| crystal | symmetry | system | functional | remark | result |
|---|---|---|---|---|---|
| Zn2SnO4 | P4122 | K on Zn's site, on the 4c site with 4 O neighbours at a mean 1.99 Å | HSE | a lower state may be missing; a further charge may be stable; not checked against measurements | maximum stable charge state 1 e; minimum stable charge q<sub>min</sub> -1 e |
| zinc-blende CdTe | F-43m, cubic | phosphorus–phosphorus complex (P<sub>Te</sub>–P<sub>Te</sub>), charge +2, C1 symmetry, local vibrational mode: the 3rd highest of 7 found about its light atoms, shared by the defect's P and P | r²SCAN | - | fraction of the mode's kinetic energy on the other of the two defect P atoms 0.65; fraction of the mode's kinetic energy on one of the two P atoms of the defect 0.28; squared amplitude of the normalized mass-weighted eigenvector on a Cd atom 2.55 Å from the defect P 0.04; displacement angle θ relative to ⟨110⟩ (other P of the two in the defect) 9 degrees |